{"compound": "HfZr5N4", "space_group": "No. 12", "method": "DFT (r2SCAN)", "formation energy [eV/atom]": -1.6}
{"compound": "MnFeAl2", "space_group": "P4/mmm", "method": "DFT (r2SCAN)", "formation energy [eV/atom]": -0.3}
{"compound": "wurtzite-derived Mg2PN3", "method": "r²SCAN+rVV10", "formation energy [eV/atom]": -1.2}
{"compound": "Sm4O4Se3", "space_group": "No. 38", "method": "DFT (r2SCAN)", "formation energy [eV/atom]": -3.1}
{"compound": "Zr6Rh7Ga16", "space_group": "No. 225", "method": "DFT (r2SCAN)", "formation energy [eV/atom]": -0.7}
{"compound": "In3GaN4", "space_group": "No. 8", "method": "hybrid DFT (HSE06)", "formation energy [eV/atom]": 0.0}
{"compound": "Ni2Nb8O15", "space_group": "C2/c", "method": "DFT (r2SCAN)", "formation energy [eV/atom]": -2.3}
{"compound": "Ge3Te2Se", "space_group": "No. 164", "method": "r²SCAN+rVV10", "formation energy [eV/atom]": -0.1}